DFT results

KGaOS (Pmc21)
functional: r2SCAN shifted to the HSE06 gap
index of refraction for a-polarized light (589 nm): 2.04
index of refraction for b-polarized light (589 nm): 1.88
refractive index for 589 nm light polarised parallel to the c-axis: 1.82

trigonal KBiHgF6 (P-31c, trigonal)
functional: r2SCAN shifted to the HSE06 gap
refractive index at 589 nm (E ⊥ c): 1.64
refractive index for 589 nm light polarised parallel to the c-axis: 1.56